{"compound": "H_i in a-In-Ga-Zn-O (In:Ga:Zn = 2:1:3)", "method": "HSE06 (relaxed in HSE06) + transition-state theory with r2SCAN prefactors", "remark": "a learned potential made the glass; the activation energy is too high, to judge by measurements", "standard deviation over samples of E_a for defect diffusion, charge state +1, T from 100 to 400 °C [eV]": 0.16}
{"compound": "amorphous InGaZnO₄ with a low mass density of 4.75 g cm⁻³", "system": "O atom (neighbours Ga at 1.92 Å (which has 4 O), Ga at 1.94 Å (5 O), Ga at 1.97 Å (4 O), In at 2.51 Å (5 O)), pristine, quenched model 1, 1 eV broadening, energies calibrated against the measured ZnO peak", "method": "r2SCAN with a full core hole", "remark": "such values missed their lab check; a learned potential made the glass", "O K-edge onset energy (σ = 0.25 Mb) [eV]": 532.83, "absorption-weighted mean photon energy ⟨E⟩ at the O K edge from 528 to 548 eV [eV]": 538.59, "O K-edge absorption peak energy (single peak) [eV]": 535.2}
{"compound": "gaseous Hf(CF3)(NMe2)3", "system": "name: tris(dimethylamido)(trifluoromethyl)hafnium", "method": "binary-encounter-Bethe (BEB) theory on Hartree-Fock orbitals with an ωB97M-V threshold", "remark": "not checked against measurements", "⟨σ_ion v⟩ for Maxwellian electrons at kT_e = 2 eV [m³/s]": 8.5e-16, "⟨σ_ion v⟩ for Maxwellian electrons at kT_e = 3 eV [m³/s]": 5.8e-15, "⟨σ_ion v⟩ for Maxwellian electrons at kT_e = 5 eV [m³/s]": 3.5e-14, "⟨σ_ion v⟩ for Maxwellian electrons at kT_e = 10 eV [m³/s]": 1.9e-13}
{"compound": "interstitial Ni solute atom in hydrogenated amorphous silicon carbonitride SiCN:H (21% H)", "system": "charge state q = 0, lowest-energy site per supercell, averaged over supercells", "method": "HSE06 on r2SCAN geometries", "remark": "not checked against measurements; the glass is a bond-switching model; the guest binds to a flaw of the glass in some cells; the glass settled further in some cells", "solution energy with a gas-phase Ni atom as reference [eV]": -3.07}
{"compound": "SiO₂/Si₃N₄ stack", "system": "Si atom (bonded to 1 O at 1.64 Å and 3 N at 1.71 to 1.77 Å; 3.1 Å from the defect's centre; 1.7 Å into the amorphous Si3N4 from the interface) at an N dangling bond (backed by two Si) with Se in place of the N (charge +1; spin moment 1 μB; 4.2 Å into the amorphous Si3N4 from the interface) in a stack", "method": "HSE06 ΔSCF", "remark": "atoms' shifts narrowly missed their lab check; one small model of the interface; the mean of any spin-split line; the frozen core made Si's shifts 12% too large in test molecules", "ΔBE (Si 2p, same atom, with defect minus without) [eV]": 0.53}
{"compound": "breaking of the germanium-oxygen (Ge-O) bond of the SiGe model cluster GeH(SiH₃)₂-OH by OH⁻ in water", "system": "3 extra explicit H2O, [etchant] = 1 M, associative pathway", "method": "r2SCAN-D4/SMD//B3LYP-D4", "remark": "this method missed its lab check", "activation free energy at 25 °C (largest rise from the reactants or any earlier minimum) [kJ mol⁻¹]": 32.4, "log10 of the Eyring rate constant per bond (s⁻¹) at 25 °C and 1 M etchant": 7.1}
{"compound": "amorphous In-Zn oxide (In:Zn = 2:1)", "system": "O atom (bonded to 3 In and 1 Zn; 3.59 Å from the defect) at an O vacancy holding two H (charge +2; as one H on metal and a hydroxyl; the missing O was bonded to 4 In; nearest metals In at 2.1 Å, In at 2.3 Å, In at 2.3 Å, In at 2.7 Å and Zn at 3.7 Å)", "method": "DFT (r2SCAN)", "remark": "such values missed their lab check; a learned potential made the glass", "¹⁷O NMR quadrupolar coupling parameter C_Q [MHz]": 0.96, "electric-field-gradient (EFG) asymmetry η": 0.56}
{"compound": "clean InP(110) surface", "system": "etch step (*F)(*P)(*PF)2InF2 → the surface without it + InF3(g) (InF3 leaving; once the site has reacted with 3 F2), 1.47 nm² supercell", "method": "HSE06-D3(BJ)//r2SCAN+rVV10", "remark": "not checked against measurements; other bonds change too", "net reaction energy after product desorption [eV]": 2.60, "desorption energy of the gaseous reaction product [eV]": 2.13}
{"compound": "HfB₂", "space_group": "P6/mmm, hexagonal", "system": "Cr diffusion via vacancies, substitutional on the Hf site, paired with V_Hf", "method": "DFT (r2SCAN)", "net Bader charge of the Cr atom in the transition state [e]": 0.84, "μ(Cr) at the transition state [Bohr magnetons]": 2.31, "relaxation volume ΔV_rel at the transition state [Å³]": -0.6, "shortest Cr–B separation in the transition-state geometry [Å]": 2.32, "shortest Cr–Hf separation in the transition-state geometry [Å]": 2.58}
{"compound": "the reaction CH3OH* → CH2OH* + H* on Ir(111) precovered with 1.9 (MeCp) per nm²", "system": "1.61 nm² cell", "method": "optB88-vdW//rev-vdW-DF2", "remark": "the same calculation in rev-vdW-DF2 missed its lab check on clean surfaces' barriers; any barrier to entering the layer is left out", "TS energy vs. gas-phase reactant [eV]": 0.26}
{"compound": "surface reaction CHOH_ads → HCO_ads + H_ads on tetragonal MoSi₂(110) terminated by both Mo and Si atoms", "method": "rev-vdW-DF2", "TS O···H distance (bond cleavage) [Å]": 1.34, "modulus of the imaginary harmonic frequency of the transition structure on a rigid slab [cm^-1]": 1228, "Q_ads^TS (Bader, net) [e]": -1.27, "change in forward activation energy on including zero-point energy [eV]": -0.17}
{"compound": "m-ZrO₂", "system": "Zr-site Sr (Sr(Zr)), μ_tot(q = -1) = 1 μB, μ_tot(q = -2) = 0 μB", "method": "r2SCAN + one-dimensional multiphonon theory with HSE06 coupling", "remark": "one charge is never the lowest (negative U); the host also self-traps holes; from an extrapolated curve; near or past the s-wave limit, so it only shows fast capture; such values missed their lab check badly, and real capture can be far faster", "direct NMP hole capture cross section, 300 K, charge state -2 [cm²]": 5.4e-15}